Sc3Al2N5 (Immm) was studied in PET-OMAD-S (machine-learned potential), where its heat of formation equals -1.74 eV/atom. Hf2Zr2S5Te3 (Pm) was studied in r²SCAN+D3(BJ), where its heat of formation equals -1.55 eV/atom.